r2SCAN+rVV10 shifted to the HSE06 gap gives C30H24N10O2 in P-1 an onset of direct absorption at 1 per μm of 3.23 eV, a theoretical onset above band gap of 0.27 eV, an onset of direct absorption at 10 per μm of 4.34 eV, a direct absorption at 589 nm of 0.00 per μm and an efficiency of an ideal solar cell 0.5 μm thick by direct absorption of 1.9 %. r2SCAN+rVV10 gives C27H34N6RuSi3 in R3 a shear modulus of 3.8 GPa, a Young's modulus of 9.9 GPa, a Poisson ratio of 0.32, a density of 1.45 g/cm³, a hydrostatic bulk modulus of 9.2 GPa and a universal anisotropy index of 2.4. HSE gives C10H20CaN2O8S2 in P-1 a theoretical band gap of 6.74 eV. r2SCAN+rVV10 predicts that C13H16N4O3 in P-1 has a bulk modulus of 16 GPa.